HSE06 on r2SCAN geometries run on amorphous InGaZnO_x (In/Ga/Zn molar ratio 2/3/1), Ga atom (bonded to 4 O; 3.38 Å from the defect) at interstitial H (charge -1; as H on metal; nearest metals Ga at 1.5 Å, Ga at 2.5 Å, Ga at 2.7 Å, In at 2.9 Å and In at 3.2 Å) (remark: such values missed their lab check; a learned potential made the glass; usually not the lowest form at this charge) finished: quadrupole coupling C_Q of ⁷¹Ga = 21.3 MHz